Calculations on TaRuAs (F-43m) (+3% biaxial strain in the (111) plane, other dimensions held) with PET-OMat-S (machine-learned potential) yield an energy relative to the unstrained cell of 36.08 meV/atom and a mean in-plane stress, positive in tension of 10.07 GPa.
Calculations on Ti2VSi2 (P4/mbm) (+0.5% uniaxial strain along [110]) with hybrid DFT (HSE06) yield a calculated band gap of 0.00 eV.
Calculations on pseudowollastonite-type SrSiO<sub>3</sub> (-1.6% biaxial strain in the (100) plane) with r²SCAN50 yield a calculated smallest direct gap of 9.781 eV.
With EAM (force field), we obtain for Ta<sub>6</sub>NiPt<sub>3</sub> (Amm2, orthorhombic) a lowest optical phonon at the zone centre (negative if imaginary) of 39.32 cm⁻¹.